[r2SCAN+rVV10] AuMo6Se6 in #12: DOS at the Fermi level = 0.38 per eV per atom
[DFT (r2SCAN)] La6Ni3Cu in #11: DOS at the Fermi level = 0.92 per eV per atom
[DFT (r2SCAN)] CaAg2 in #63: DOS at the Fermi level = 0.42 per eV per atom
[DFT (r2SCAN)] V2FePt8 in #12: DOS at the Fermi level = 0.79 per eV per atom
[DFT (r2SCAN)] LaCuGa in #194: DOS at the Fermi level = 0.75 per eV per atom
[DFT (r2SCAN)] RhPtIn in #194: DOS at the Fermi level = 0.65 per eV per atom
[DFT (r2SCAN)] Au3Sb2 in #15: DOS at the Fermi level = 0.37 per eV per atom
[r2SCAN+rVV10] AuBi2 in #225: DOS at the Fermi level = 0.27 per eV per atom
[DFT (r2SCAN)] CaIr2Ga2 in #129: DOS at the Fermi level = 0.32 per eV per atom
[DFT (r2SCAN)] Ni2SnSb in #187: DOS at the Fermi level = 0.49 per eV per atom
[DFT (r2SCAN)] CaRhSb in Pnma: DOS at the Fermi level = 0.57 per eV per atom
[DFT (r2SCAN)] WMoC in #14: DOS at the Fermi level = 0.50 per eV per atom
[DFT (r2SCAN)] YTaB4 in #191: DOS at the Fermi level = 0.15 per eV per atom
[DFT (r2SCAN)] Mg3In12Bi in P4/mmm: DOS at the Fermi level = 0.41 per eV per atom
[DFT (r2SCAN)] Cu3Zn4Al in C2/m: DOS at the Fermi level = 0.18 per eV per atom
[DFT (r2SCAN)] VNi6Al in P4/mmm: DOS at the Fermi level = 0.15 per eV per atom
[DFT (r2SCAN)] Mg2Hf3Pt3 in #193: DOS at the Fermi level = 0.54 per eV per atom
[DFT (r2SCAN)] ZrTe in #187: DOS at the Fermi level = 0.12 per eV per atom
[DFT (r2SCAN)] Dy2ReB6 in #55: DOS at the Fermi level = 0.18 per eV per atom
[r2SCAN+rVV10] Y5TeSe4 in #12: DOS at the Fermi level = 0.48 per eV per atom
[DFT (r2SCAN)] Ba2Pd6AlB in #166: DOS at the Fermi level = 0.42 per eV per atom
[DFT (r2SCAN)] Fe4CoGa in #123: DOS at the Fermi level = 0.54 per eV per atom
[DFT (r2SCAN)] Ni2Rh3 in #12: DOS at the Fermi level = 1.27 per eV per atom
[DFT (r2SCAN)] Pa4AmO10 in R-3m: DOS at the Fermi level = 0.50 per eV per atom